First-principles data

Compound & Symmetry & Method & Formation energy per atom [eV/atom] \\
\hline
Li2ZnSnSe4 & Pc & revPBE & -0.80 \\